Calculated properties

formula  space group  system  method  remark  result
TiCl4 (titanium(IV) chloride)  P2/c  -  HSE06  -  theoretical band gap E_g 3.62 eV
Ta2Nb2CN3  C2/m  -  MACE-MPA-0 (machine-learned potential)  -  bulk elastic modulus 323 GPa
(0 1 0) Ti2IrCo2Al surface  Amm2  t_film = 7.5 Å  PBEsol  -  WF 4.44 eV
Fe2B (diiron boride)  I4/mcm  (1 0 1) surface plane, t_film = 6.4 Å  LDA  doubtful: it includes the strain energy of another functional's geometry  surface energy per unit area 3.42 J/m^2